formula  functional  interface separation energy [J/m^2]  shortest distance across the interface [Å]  interfacial dipole energy [eV]
CdSe (0001)A [P63mc]/Ge2Sb2Te5 (0001) [P-3m1] interface, fit 2  r2SCAN+rVV10  0.362  3.21  0.436